Simulation summary

According to HSE, the (100) surface of Au2InSn in Pmmn (8.5 Å film) has an electronic DOS in a window of about ±0.2 eV centered on the Fermi energy of 0.385 states/eV per atom.

According to r²SCAN-L, the (100) surface of YbRu2Ge2 in I4/mmm (8.4 Å film) (remark: doubtful) has an electronic DOS in a window of about ±0.2 eV centered on the Fermi energy of 0.522 states/eV per atom.

At the SCAN+rVV10 level, the (100) surface of ZrIrSi in Pnma (13.0 Å film) shows a work function φ of 4.95 eV.

At the PET-OMAD-S (machine-learned potential) level, ScPdAuZn in F-43m shows a V/N of 16.1 Å^3/atom.

According to r²SCAN+rVV10, a Cd$_\text{Ag}$ center in BaAgSb in P6$_3$/mmc, No. 194 (1 out of 8) has a substitution energy of 0.57 eV.

At the GGA-PBEsol level, a (110)-oriented ScPdIn$_2$ surface in C2/m, No. 12 (11.2 Å thin film) shows an E$_{surf}$ of 1.15 J/m².

According to GGA-PBEsol, HfNi4Ga3 in P4/mmm (remark: doubtful) has a n(589 nm) of 3.272 and an optical extinction coefficient at a wavelength of 589 nm of 2.656.

According to r²SCAN, a neutral Si$_\text{i}$ center in Si$_6$C in R3m, No. 160 (42 atoms per supercell) has an electronic DOS in a window of about ±0.4 eV centered on the Fermi energy of 0.121 states/eV per atom.

According to HSE, Ca2Mg10Al3Ga in C2 has an electronic DOS in a window of about ±0.4 eV centered on the Fermi energy of 0.300 states/eV per atom.

At the HSE level, a neutral P-on-As antisite (site 2 of 4) in Ga6PAs4Sb in Cm (36-atom cell) shows a calculated widest band gap in the vicinity of the Fermi level of 0.889 eV and a calculated electronic gap between occupied and empty levels of 0.889 eV.

At the r²SCAN+rVV10 level, a (110)-oriented Ni$_5$As surface in C2/m, No. 12 (4.1 Å thin film) shows an E$_{surf}$ of 1.99 J/m².

According to MS1, a (10$\bar{1}$0)-oriented RhPd$_2$In$_6$ surface in P$\bar{3}$m1, No. 164 (7.8 Å thin film) (remark: doubtful: it includes the strain energy of another functional's geometry) has an E$_{surf}$ of 1.02 J/m².